* Al2GeSe [I-42d]: rSCAN electron effective mass 0.34 electron masses
* rhombohedral AuRhS$_2$ [R$\bar{3}$m, no. 166]: WC electron effective mass 0.34 electron masses
* Ge5SnS4Se2 [P-3m1]: HISS (remark: doubtful: the gap is so narrow that the bands may be inverted) electron effective mass 0.11 electron masses
* tetragonal Rb$_5$AgSOTe [P4mm, no. 99]: PBEsol electron effective mass 0.37 electron masses
* monoclinic ordered Na$_{0.5}$Li$_{0.5}$HS [C2, no. 5]: LDA electron effective mass 0.40 electron masses
* triclinic Co$_2$AsPO$_8$ [P$\bar{1}$, no. 2]: r2SCAN+D3(BJ) electron effective mass 1.13 electron masses
* triclinic CaB$_2$ZrS$_3$O$_3$ [P1, no. 1]: r2SCAN electron effective mass 1.71 electron masses
* orthorhombic Na$_2$LiTlI$_4$ [Cmmm, no. 65]: r2SCAN electron effective mass 0.41 electron masses
* monoclinic ScPS$_2$ [Cm, no. 8]: HSE06 electron effective mass 0.42 electron masses
* Ag2Ga2GeO6 [C2/m]: vdW-DF3-opt1 electron effective mass 0.39 electron masses
* tetragonal Sr$_2$TeH$_2$ [I4/mmm, no. 139]: PBEsol (remark: doubtful) electron effective mass 0.37 electron masses
* orthorhombic BaCa$_4$Bi$_2$O$_2$ [Pmm2, no. 25]: HISS+SOC electron effective mass 0.16 electron masses
* rhombohedral CsRb$_2$Au$_3$Bi$_2$ [R$\bar{3}$m, no. 166]: PBEsol+D3 electron effective mass 0.31 electron masses
* tetragonal MgPbC$_4$N$_4$S$_4$ [I$\bar{4}$, no. 82]: TM electron effective mass 1.60 electron masses
* monoclinic Mg$_3$Zn$_3$S$_2$Te$_2$Se$_2$ [Cm, no. 8]: vdW-DF2 electron effective mass 0.13 electron masses
* rhombohedral Sc$_2$In$_2$Y$_3$N$_7$ [R3m, no. 160]: r2SCAN electron effective mass 0.47 electron masses
* tetragonal BeZn$_2$CdTe$_4$ [P$\bar{4}$2m, no. 111]: LDA electron effective mass 0.15 electron masses
* rhombohedral Cs$_3$SbS$_3$ [R3m, no. 160]: PBEsol electron effective mass 0.68 electron masses
* orthorhombic ordered In$_{0.75}$Al$_{0.25}$As$_{0.25}$Sb$_{0.75}$ [Amm2, no. 38]: HSE06 electron effective mass 0.03 electron masses
* CdZn3Sn2O8 [R-3m]: r2SCAN electron effective mass 0.20 electron masses
* NaInI4 [I-4]: LDA (remark: doubtful: it relaxed to a cell whose proportions differ from the given one's by over 8%) electron effective mass 0.48 electron masses
* trigonal SrZn$_2$P$_2$ [P$\bar{3}$m1, no. 164], external pressure of 3 GPa: PBEsol+D3(BJ) electron effective mass 0.32 electron masses
* Ti4Ni4In2BiSb [I-4]: r2SCAN (remark: doubtful) electron effective mass 0.79 electron masses
* hexagonal LiTaO$_2$ [P6$_3$/mmc, no. 194]: PBEsol electron effective mass 1.41 electron masses